Computed values

formula	symmetry	case	functional	remark	energy relative to the zinc blende structure [meV/atom]
wurtzite gallium phosphide	-	-	MS2	-	8.43
zinc selenide	No. 129	-	r2SCAN+rVV10	-	191.2
boron phosphide	No. 194	-	rSCAN	doubtful: it includes the strain energy of another functional's geometry	388.0
cadmium sulfide	No. 152	-	PET-OMAD-S (machine-learned potential)	-	87.95
MnN	Fm-3m	-	r2SCAN meta-GGA	doubtful: it includes the strain energy of another functional's geometry	-546.7
wurtzite indium phosphide	No. 186	-	revPBE	doubtful: it includes the strain energy of another functional's geometry	5.87
ZnTe	P63/mmc	-	DFT (PBEsol)	doubtful: it includes the strain energy of another functional's geometry	259.8
aluminum phosphide	No. 194	-	PET-OMat-S (machine-learned potential)	-	272.1
layered hexagonal aluminum nitride	-	initial symmetry P63/mmc	LDA (VWN)	doubtful: it includes the strain energy of another functional's geometry	68.17
wurtzite copper(I) iodide	No. 186	-	GFN1-xTB (tight binding)	-	5.91
wurtzite magnesium telluride	-	-	DFT (PBEsol)	-	-1.75
aluminum antimonide	No. 205	-	DFT-LDA	-	91.13
wurtzite beryllium selenide	No. 186	-	DFT (PBEsol)	-	5.28
B8 aluminum arsenide	-	-	GFN1-xTB (tight binding)	doubtful: it relaxed to a cell whose proportions differ from the given one's by over 8%	-41.13
wurtzite BAs	P63mc	-	PW91	-	10.37
zinc oxide	No. 136	-	r2SCAN+D3(BJ)	-	29.25
InSb-IV	Cmcm	-	DFT-LDA	doubtful: it includes the strain energy of another functional's geometry	55.40
6H-silicon carbide	No. 186	initial symmetry P63mc	r2SCAN meta-GGA	doubtful: it includes the strain energy of another functional's geometry	-0.21
CdO	P63/mmc	-	r2SCAN+D4	-	311.3
zinc sulfide	No. 194	-	DFT (PBEsol)	-	294.5
GeSn	No. 194	-	PBEsol+D3(BJ)	doubtful: it includes the strain energy of another functional's geometry	59.83